At the r2SCANh level, VMoO5 (Pnma) (remark: the magnetic order is undecided) shows a net spin moment of 0.14 Bohr magnetons per atom.
According to HSE06, Bi3IrSi4Te12 (R3) has a theoretical band-gap energy of 1.27 eV.
At the r2SCAN level, the (001) surface of Co3Si (Cmcm) shows a work function φ of 4.84 eV.
At the r2SCAN level, Zn5Ga16Si3As24 (P2) shows a V/N of 22.4 Å^3/atom.
At the r2SCAN level, CsZr9Se12 (P-62m) (remark: the magnetic order is undecided) shows a net spin moment of 0.22 Bohr magnetons per atom.
At the r2SCAN level, TiV12N3 (P-1) shows a V/N of 12.0 Å^3/atom.
According to r2SCAN, Ni5Ta4O15 (R-3) has a maximum on-site magnetic moment of 1.64 μB, a volume magnetization μ0M of 0.00 T and an energy gain of the FM state over the most stable alternative spin configuration of -11 meV per magnetic atom.
According to HSE06, KGaGeSe4 (I-4) has a theoretical band-gap energy of 2.78 eV. As measured, KGaGeSe4 (monoclinic) has a band gap of 2.32 eV.
According to r2SCAN+rVV10, Cs2AgAlF6 (Fm-3m) has a DOS effective mass of electrons mde of 0.59 m_0, a density of states effective mass of holes mdh of 26.64 m_0, a minimum energy separation to the next conduction band for states near the CBM of 3.23 eV, a lightest principal electron mass of 0.60 m_0, an electron effective mass in the heaviest direction of 0.60 m_0 and an energy of the lowest opposite-spin conduction state above the conduction band minimum of 0.00 eV.
At the r2SCAN, with faces that a learned potential relaxed and DFT didn't level, Cs3Ti5O11 (P21/m) shows an E_f (5 nm NP, from slabs relaxed by MLIP, not DFT) of -2.928 eV/atom.
At the r2SCAN+rVV10 level, CsIn2SbSe2 (P-4m2) shows a G-modulus of 16 GPa and a Young modulus of 42 GPa.
According to the study of adsorption in HSE06+D4 (starting from r2SCAN+rVV10's structures), the (100) surface of ZnTiN2 (Pna21) (slab: large) has an adsorption energy E_ads of CO calculated using HSE06 with the D4 dispersion correction of -1.69 eV.
According to r2SCAN, LuMgCu4 (F-43m) has a G-modulus of 54 GPa and a Young modulus of 139 GPa.
At the HSE06 level, LiNi7Mo8O32 (C2) shows a HSE06 band gap of 0.09 eV.
At the band alignment in G0W0 (on r2SCAN's bands) level, a (001)-oriented surface of NbO(AsO4) (P4/n) shows a G0W0 ionization potential of 10.74 eV and a one-shot GW electron affinity at the most stable facet of 5.39 eV.
At the HSE06 level, Al2GeSb2SiO12 (Cmm2) shows a theoretical band-gap energy of 4.27 eV.